Simulation summary

chalcopyrite BeGeN2; an optimally tuned hybrid (PBE-based, with a spin-orbit correction); calculated excess of the least direct gap over the band gap, by the optimally tuned hybrid 0.06 eV
Rh4Ga3Si (R3); r2SCAN; volume 14 Å³/atom